First-principles data

SevenNet-l3i5 (machine-learned potential) predicts that IrNiFe2Ag3 in Cm (remark: without LO-TO splitting) has a highest Γ-point phonon frequency of 280 cm-1.